compound; space group; case; method; result
trigonal LaLi2NaP2; P-3m1; cadmium-for-lithium substitution (CdLi), 1-in-18 replacement; DFT-HSE06; "theoretical maximum gap around the Fermi energy 1.151 eV; theoretical HOMO-LUMO gap 0.000 eV"
orthorhombic GeO8Zr3; Fmm2; hydrogen-for-oxygen substitution (HO) (4-fold site), 1-in-16 replacement; optB88-vdW; "theoretical maximum gap around the Fermi energy 3.097 eV; theoretical HOMO-LUMO gap 0.020 eV"
tetragonal Ba3In2O5Se; P4/mmm; neutral interstitial barium (Ba_i), 33-atom supercell, referenced to the pure elements; PET-OMAD-S+D3(BJ) (machine-learned potential); formation enthalpy 3.50 eV
trigonal zirconium monochloride; P-3m1; ultrathin sheet, layer count 2; rVV10; work function 4.68 eV